Calculated properties

We ran PBEsol on r2SCAN+rVV10 geometries on a free-standing (01-12) film of 8 cation layers cut from α (corundum, R-3c) Al2O3 (indexed on a 4.8 × 4.8 × 13.0 Å cell, with 2 H2O taken up on each face per 24 Å² cell) (remark: not checked against measurements) and found that its ΔE vs. bulk α phase (R3̄c) + free H₂O at 0 K is -83.6 meV per cation.